{"formula": "Hf2Co3Si4", "sg": "P21/c", "xc": "DFT (r2SCAN)", "mean atomic volume [Å³/atom]": 13.0}
{"formula": "MgTaRuIr", "sg": "F-43m", "xc": "DFT (r2SCAN)", "mean atomic volume [Å³/atom]": 15.1}
{"formula": "ordered Zr0.5Ti0.5O2", "sg": "No. 125", "xc": "DFT (r2SCAN)", "mean atomic volume [Å³/atom]": 10.6}
{"formula": "YScVAsO8", "sg": "No. 119", "xc": "LDA+U", "mean atomic volume [Å³/atom]": 12.1}